First-principles data

DFT (PBEsol) gives the LaSiGeTaO$_8$ (100) surface (I$\bar{4}$m2) (3.5 Å film) an ionization energy of 6.75 eV.